Simulation summary

Formula	System	Functional	Remark	Result
bare α-Al₂O₃ (11̄02) substrate	C atom (bonded to 3 H and O) of intact adsorbed MeOH, adsorption density 0.82 nm⁻²	r2SCAN ΔSCF on r2SCAN+rVV10 geometries	not checked against measurements	core-level C 1s binding-energy shift (relative to C bonded to 3 H and O in gaseous MeOH) -0.42 eV; initial-state part of the C 1s shift (relative to C bonded to 3 H and O in gaseous MeOH) 0.83 eV; final-state (screening) part of the C 1s shift (relative to C bonded to 3 H and O in gaseous MeOH) -1.25 eV
clean Mo(110) surface	band of the symmetric W-F stretch of F bonded to Mo and W (mixed with the Mo-F stretch of F bonded to Mo and W; one mode per cell) at the reacting site after the step WF4* → WF3* + F* (earlier: WF6 dissociates at its bond to F, then the fragment gives F to the face), computational cell 1.1 nm² in area	DFT-PBEsol	not checked against measurements; the product may have lower forms	infrared intensity (per cell, field normal to the surface) 2.3 km/mol